DFT results

Ge4Bi3SbSe10 in Pm | hybrid DFT (HSE06) (remark: doubtful: it includes the strain energy of another functional's geometry) | ΔH_mix relative to Ge2Sb2Se5 (Cm) and Ge2Bi2Se5 (Cm): 1.981 meV atom⁻¹